Computed values

According to PBEsol, monoclinic WZr5N6 (space group C2/m, monoclinic) has an enthalpy of formation of -1.65 eV atom⁻¹.
At the PBE level, trigonal Sn3Se2Te (space group P-3m1, trigonal) shows an enthalpy of formation of -0.38 eV atom⁻¹.
At the PBEsol level, monoclinic MnMoB8 (space group P2/m, monoclinic) shows an enthalpy of formation of -0.24 eV atom⁻¹.
At the PBE level, tetragonal MnMgF4 (space group P4/mmm, tetragonal) shows an enthalpy of formation of -2.81 eV atom⁻¹.
According to PBEsol, PbWO5 (space group Amm2) has an enthalpy of formation of -1.50 eV atom⁻¹.
At the PBE level, cubic Mo3TaC4 (space group Pm-3m, cubic) shows an enthalpy of formation of -0.08 eV atom⁻¹.
At the PBE+U level, monoclinic NiBiCa3O6 (space group C2/c, monoclinic) shows an enthalpy of formation of -2.30 eV atom⁻¹.
According to SevenNet-0 (machine-learned potential), Ni3Sn-type Rh3Mo has an enthalpy of formation of -0.31 eV atom⁻¹.
According to r2SCAN+D4, rhombohedral NaHF2 (space group R-3m, rhombohedral) has an enthalpy of formation of -2.42 eV atom⁻¹. In experiments on it, the formation enthalpy is -216.6 kcal/mol, or -2.348 eV/atom (298 K).
At the r2SCAN+D3(BJ) level, orthorhombic ordered CdSe0.8Te0.2 (space group Imm2, orthorhombic) (remark: doubtful: it includes the strain energy of another functional's geometry) shows an enthalpy of formation of -0.68 eV atom⁻¹.
According to LDA, orthorhombic TiZrSr2O6 (space group Amm2, orthorhombic) has an enthalpy of formation of -3.61 eV atom⁻¹.
According to PBE, 3C-SiC (remark: doubtful: it includes the strain energy of another functional's geometry) has an enthalpy of formation of -0.27 eV atom⁻¹. As measured, it has a formation enthalpy of -65.3 kJ/mol (cubic, beta, 298.15 K).
At the MACE-MPA-0 (machine-learned potential) level, rhombohedral BiAgAuPd (space group R-3m, rhombohedral) shows an enthalpy of formation of -0.07 eV atom⁻¹.
According to PBEsol, hexagonal ZrSrTe3 (space group P6_3/mmc, hexagonal) (remark: doubtful: it includes the strain energy of another functional's geometry) has an enthalpy of formation of -1.07 eV atom⁻¹.
At the MACE-MPA-0 (machine-learned potential) level, chalcopyrite MgSiN2 (space group I-42d) shows an enthalpy of formation of -1.20 eV atom⁻¹.
According to optB88-vdW, tetragonal FeRuBi2O6 (space group P4/mmm, tetragonal) (remark: doubtful: it includes the strain energy of another functional's geometry) has an enthalpy of formation of -1.25 eV atom⁻¹.
At the r2SCAN level, orthorhombic Co6Ir (space group Cmcm, orthorhombic) (remark: doubtful: it includes the strain energy of another functional's geometry) shows an enthalpy of formation of 0.22 eV atom⁻¹.
At the LDA level, orthorhombic Al6CuRh2NiCo2 (space group Pmm2, orthorhombic) (remark: doubtful: it includes the strain energy of another functional's geometry) shows an enthalpy of formation of -0.72 eV atom⁻¹.
At the PET-MAD-S 1.6 (machine-learned potential) level, rhombohedral MgPbSSe (space group R3m, rhombohedral) (remark: doubtful: it includes the strain energy of another functional's geometry) shows an enthalpy of formation of -0.98 eV atom⁻¹.
At the PET-OMAD-S (machine-learned potential) level, trigonal Sn2SbAuSe5 (space group P3m1, trigonal) shows an enthalpy of formation of -0.23 eV atom⁻¹.
At the PBEsol level, trigonal BAlNP (space group P3m1, trigonal) shows an enthalpy of formation of -0.30 eV atom⁻¹.
According to r2SCAN, rock-salt GeC (space group Fm-3m) has an enthalpy of formation of 1.24 eV atom⁻¹.
At the PBE level, orthorhombic ZrAl2MgO6 (space group Pmma, orthorhombic) (ordering with Pmma symmetry, 67% of pairs unlike) (remark: doubtful: it includes the strain energy of another functional's geometry) shows an enthalpy of formation of -2.92 eV atom⁻¹.
At the LDA level, SrCd2P2 (space group P-3m1) shows an enthalpy of formation of -0.66 eV atom⁻¹.